- Cl-terminated Si0.5Ge0.5(100)-(2×1) (one Cl per dimer atom), one impact of a neutral 25 eV Ar atom, polar angle 0°, aim 0.1 Å from highest Si, trajectory clearing Cl at 1.9 Å above the top by 0.64 Å and Si at the top by 0.10 Å, T_slab = 0 K: r2SCAN molecular dynamics (remark: one trajectory, not a mean) greatest recoil energy of any of the slab's Cl atoms 15.19 eV